First-principles data

HSE06 ΔSCF on r²SCAN+rVV10 geometries gives an O atom (bonded to C and Si, and to Si of the surface; O-C 1.44 Å, O-Si 1.92 Å, O-surface Si 1.75 Å) of intact adsorbed Si(nPr)(OMe)3 on dried amorphous SiO2, with strained, exposed Si and 1.4 free OH per nm² (coverage 0.69 per nm²) (remark: its lab check passed, but had no case like this; one small patch, and a learned potential made the glass; the surface is metastable, as it has a lower form) an O 1s core-level binding energy (CLBE, from the surface's pre-adsorption vacuum level, aligned to one measured peak) of 539.43 eV and an O 1s chemical shift referenced to the substrate's own O 1s line of 1.27 eV.